Simulation summary

DFT-PBE run on Ru2Pt2NiAl5 intermetallic (P4mm), neutral Va(Al) defect (next to 6 Al, 4 Pt and 4 Ru), 40-atom cell finished: density of states within about 0.4 eV of the Fermi level = 0.497 states/eV per atom
DFT-PBE run on GeSn7 (P-43m), neutral Va(Sn) defect (next to 4 Sn), 32-atom cell finished: density of states within about 0.4 eV of the Fermi level = 0.330 states/eV per atom
DFT (LDA) run on hafnium vanadium silicide HfVSi (P4/nmm), Zr(Hf) defect, 25% Zr finished: density of states within about 0.4 eV of the Fermi level = 0.523 states/eV per atom
DFT-PBEsol run on cubic Nb3Sn, neutral Va(Nb) defect, 32-atom cell (remark: doubtful) finished: density of states within about 0.4 eV of the Fermi level = 0.990 states/eV per atom
DFT-PBEsol run on alpha-Sr2CrO4 finished: density of states within about 0.4 eV of the Fermi level = 0.341 states/eV per atom, spin polarisation near the Fermi level = 89.43 %
DFT-r2SCAN run on hafnium titanium molybdenum nitride Hf3Ti2MoN6 (Pm) finished: density of states within about 0.4 eV of the Fermi level = 0.363 states/eV per atom
DFT-r2SCAN run on Hf2CN (R-3m), P(C) defect, 25% P finished: density of states within about 0.4 eV of the Fermi level = 0.232 states/eV per atom
rev-vdW-DF2 run on tungsten nitride WN (P3m1), under +1% of biaxial strain in the (0001) plane finished: density of states within about 0.4 eV of the Fermi level = 0.511 states/eV per atom